First-principles data

Compound  Space group  System  Method  Result  experiment
WMo3N4  P-3m1  -  DFT-PBE  length of lattice vector a 2.857 angstrom; length of lattice vector c 11.46 angstrom  -
NbSSe  P3m1  -  PBE+D3(BJ)  length of lattice vector a 3.358 angstrom; length of lattice vector c 23.89 angstrom  -
HfTa2C3  P2/m  Nb substituting for Ta (site 2 of 3), 25% Nb  DFT-r2SCAN  length of lattice vector a 5.541 angstrom; lattice constant b 3.195 angstrom; length of lattice vector c 7.822 angstrom; average of the 6 shortest interatomic distances from the doping site 2.272 angstrom; volume change per atom 0.220 %  -
InGa3Te2Se2  P3m1  -  r2SCAN+D3(BJ)  length of lattice vector a 3.987 angstrom; length of lattice vector c 16.66 angstrom  -
Ca4PSbO  I4mm  -  DFT-PBEsol  length of lattice vector a 4.534 angstrom; length of lattice vector c 15.89 angstrom; crystal density 3.346 g cm⁻³; ⟨dNN⟩ 2.570 angstrom; closest atom–atom distance 2.276 angstrom  -
4H-SiC  P6_3mc  -  DFT-r2SCAN  length of lattice vector a 3.078 angstrom; length of lattice vector c 10.08 angstrom; crystal density 3.222 g cm⁻³; ⟨dNN⟩ 1.884 angstrom; shortest distance between non-H atoms 1.883 angstrom  a = 3.079, c = 10.073 Å (4H), density 3.2 g/cm³ (4-layer polytype, ceramic, sintered, mixed 4H/6H, powder with 1.69 wt% O)
corundum-type Ga2O3  -  -  DFT-PBE  length of lattice vector a 5.062 angstrom; length of lattice vector c 13.63 angstrom; crystal density 6.173 g cm⁻³; ⟨dNN⟩ 1.953 angstrom; closest atom–atom distance 1.953 angstrom  a = 4.979, c = 13.429 Å (α (corundum type), 297 K, X-ray diffraction), density 6.44 g/cm³ (α, X-ray density)
beta-GaSe  -  -  PBE+D3(BJ)  length of lattice vector a 3.779 angstrom; length of lattice vector c 15.99 angstrom  a = 3.759, c = 16.04 Å (β)